DFT results

[optB86b-vdW on r²SCAN geometries] Si2W (I4/mmm, no. 139), Ru_Si defect, rich limits from the elemental reference phases or the onset of spontaneous vacancy formation, neglecting secondary compound phases (remark: not checked against measurements; may not be converged with the cell's size): solution energy of Ru under W-rich conditions, relative to bulk Ru = 2.48 eV, solution energy of Ru under Si-rich conditions, relative to bulk Ru = 2.94 eV
[r²SCAN-D4//ωB97X-D3(BJ)] production of SH⁻ plus TiH3 by dissociative attachment of a free electron to vapor-phase TiH3(SH) (remark: not checked against measurements): 0 K thermochemical limit for the reaction = 1.24 eV